Calculated properties

[transition-state theory on RPBE with r²SCAN+rVV10's prefactor] Cu adatom on S-covered Cu(100) (θ = 0.25 ML) (remark: not checked against measurements; the added element's arrangement is assumed): site-to-site jump frequency per path along the easiest direction at 25 °C = 7.9 s⁻¹, site-to-site jump frequency per path along the easiest direction at 100 °C = 1900 s⁻¹, site-to-site jump frequency per path along the easiest direction at 250 °C = 940000 s⁻¹, site-to-site jump frequency per path along the easiest direction at 400 °C = 3e+07 s⁻¹
[LAK on r²SCAN geometries] In2O3 (Ia-3) with Mo on 6.25% of the In sites (1.9×10²¹ cm⁻³), periodic array of neutral dopants, site beside 6 O, at the undoped r2SCAN lattice, site symmetry -3, no spin-orbit coupling (remark: the same calculation in HSE06 missed its lab check; another form is close in energy, and other methods may prefer it; dopant states pin the Fermi level, so the carrier count is an estimate): calculated dopant-induced band-gap change ΔEg between host-derived band edges = 0.179 eV
[LAK + Landauer transport] Al at the symmetric (20-21)[1-210] tilt GB in Ru (hcp), sitting substitutionally on Ru positions, solute excess counted as 1.39 solute atoms per nm² (remark: the same calculation in r2SCAN missed its lab check on pure metals' clean boundaries; may not be converged): ΔγGB (specific resistance change from the clean GB) = 0.099 fΩ m², Sharvin-corrected specific resistance = 0.565 fΩ m², average electron reflection coefficient = 46.0 %, Landauer conductance per unit area = 0.8133 ×10¹⁵ S/m²
[HSE06 on r²SCAN+rVV10 geometries] 6.25 cat% Al-doped polar orthorhombic HfO2 (Pca21) with charge-compensating vacancies on 1.56% of the oxygen sites and dopants sequentially filling neighboring cation layers perpendicular to the c axis, Hf30Al2O63 simulation cell under stress-free conditions, homogeneous 180° switching with the roles of the ferroelectric and spacer layers reversed (remark: not checked against measurements; may be too low, as this method's own top may lie elsewhere; another path to the same state is lower): switching barrier Eb = 39.1 meV per formula unit
[r²SCAN + Boltzmann transport] bcc Mo(110) under a thin melt-quenched Ru layer, overlayer of 28 atoms/nm², configurational average (n = 2), 112 Å² surface supercell (remark: this method missed its lab check; a learned potential made the layer; so thin a layer can crystallize, which makes the result depend on the cell; the samples are probably one ordered structure): surface diffuseness 1 − p (0 = fully specular) = 0.417, excess resistivity × film thickness per surface, thick-film limit, mean over current directions = 4.39 μΩ cm nm, dρ/d(1/t) per surface in the thick-film limit, J ∥ [001] = 5.54 μΩ cm nm, dρ/d(1/t) per surface in the thick-film limit, J ∥ [1-10] = 3.24 μΩ cm nm
[rev-vdW-DF2//r²SCAN+rVV10] wz-CoO(0001) with 5.7 bridging OH nm⁻², as a model of the native oxide on cobalt, bis(ethylcyclopentadienyl)ruthenium adsorbed, 1.40 nm² supercell (remark: not checked against measurements; this method nearly closes the oxide's gap): E_ads of the molecule (negative = bound) = -0.79 eV
[HSE06-D3(BJ)//r²SCAN+rVV10] α-cristobalite SiO2(101) with 4.9 single silanols per nm², etch step (*O)3Si(NH2) + HF(g) → (*O)2SiF(NH2) + *OH (HF breaking the Si-O back bond), 1.63 nm² cell (remark: r2SCAN+rVV10 missed its lab check on barriers; a higher saddle may lie on the way): energy barrier from the adsorbed reactants to the transition state = 1.55 eV, barrier height relative to the separated reactants = 0.74 eV, ΔE‡_rev = 0.44 eV
[r2SCAN meta-GGA] In2O3 in the amorphous state, In atom (bonded to 5 O; 3.00 Å from the defect) at interstitial H (charge -1; as a hydroxyl; nearest metals In at 2.9 Å, In at 2.9 Å, In at 2.9 Å, In at 3.0 Å and In at 3.0 Å) (remark: such values missed their lab check, which had only other elements; a learned potential made the glass; it may ionize in a larger cell; metals trap two of the electrons, and in HSE06 such forms are almost never as stable as charge +1; includes a lasting rearrangement of the glass): C_Q (e²qQ/h) of ¹¹⁵In = 205 MHz, quadrupolar asymmetry = 0.82
[r²SCAN+rVV10 on r²SCAN geometries] β-Si3N4(0001) with 6.0 F and 6.0 NH per nm², recoil ejection of NH from the surface, T = 0 K, supercell area 1.50 nm², outward normal recoil of the whole NH species, with its N atom 1.32 Å deeper than the topmost atom and 2 N–Si bonds to the surface (remark: not checked against measurements): frozen-geometry removal energy E_rem of neutral NH = 7.74 eV
[LAK on r²SCAN geometries] amorphous In-Ga-Zn oxide (In:Ga:Zn = 3:1:1), O atom (bonded to 3 In and 1 Zn; 3.82 Å from the defect) at an O vacancy (charge +2; the missing O was bonded to 3 In; nearest metals In at 2.2 Å, In at 2.2 Å, In at 2.7 Å, In at 3.4 Å and In at 3.6 Å) (remark: such values missed their lab check; a learned potential made the glass; includes a lasting rearrangement of the glass): oxygen-17 quadrupolar coupling C_Q = 1.50 MHz
[LAK on r²SCAN geometries] amorphous indium gallium zinc oxide with an atomic ratio of In:Ga:Zn = 4:2:3, O atom (bonded to 2 In and 2 Zn; 2.77 Å from the defect) at an O vacancy (charge 0; the missing O was bonded to 2 In and 1 Ga; nearest metals Ga at 1.4 Å, In at 1.8 Å, In at 2.3 Å, Zn at 2.7 Å and Zn at 3.4 Å) (remark: such values missed their lab check; a learned potential made the glass): oxygen-17 quadrupolar coupling C_Q = 2.03 MHz
[HSE06 hybrid DFT] ordinary near-interface As–As bond in Al2O3/In0.5Ga0.5As(001) (As-terminated substrate), 1.2 Å into the In0.5Ga0.5As from interface 1, the upper As-terminated (001) face of In0.5Ga0.5As against Al2O3, total charge 0, reaction: among the atoms of As-As + HF, a step that breaks As-As, Al-O and F-H and forms As-As, As-H, Al-F and Al-F (remark: one path at one site in one model; a more direct path may be much lower; an end point may not be fully relaxed; not checked against measurements): TS energy referenced to the separated reactants, neutral site and gas-phase HF = 0.26 eV